Simulation summary

LAK ΔSCF on r²SCAN geometries gives an O atom (neighbours Ga at 1.88 Å (which has 5 O), Zn at 2.10 Å (5 O), In at 2.14 Å (5 O), In at 2.35 Å (5 O); 2.62 Å from the defect) at an O vacancy (charge 0; the missing O was bonded to 3 In and 1 Zn; nearest metals Zn at 1.6 Å, In at 2.0 Å, In at 2.3 Å, In at 2.5 Å and Zn at 3.0 Å) in amorphous InGaZnO4 (remark: not checked against measurements; a learned potential made the glass) a core-electron binding energy shift ΔCEBE of O 1s from the O mean in the defect-free film of -0.07 eV. PBEsol ΔSCF on r²SCAN+rVV10 geometries predicts that an O atom (in OH; bonded to H, and to Si of the surface) of reacted atomic O (turned into OH (with H from the slab, on Si)) on α-cristobalite SiO2(101) with 4.9 Si-H per nm² (coverage 0.61 per nm²) (remark: not checked against measurements; other products may be lower) has a XPS chemical shift of O 1s vs. O bonded to 2 H in H2O(g) of -1.38 eV. r²SCAN ΔSCF on HSE06 geometries gives an O atom (bonded to 1 Si at 1.61 Å and 1 Hf at 1.94 Å with an angle of 135°; 2.8 Å from the defect's centre; 0.4 Å into the amorphous SiO2 from the interface) at an O vacancy (charge 0; 0.3 Å into the amorphous HfO2 from the interface) in a stack of amorphous HfO2/amorphous SiO2 heterostructure (remark: atoms' shifts narrowly missed their lab check; one small model of the interface) an O 1s chemical shift relative to the same atom in the absence of the defect of -0.17 eV.